| Crystal | Symmetry | System | Functional | min. optical phonon freq. at Γ (imag. as negative) [cm-1] |
|---|---|---|---|---|
| HfZr2TiO8 | #21 | [001] axis strained by +1.6%, remaining dimensions unchanged | PET-OMat-S (machine-learned potential) | 105.5 |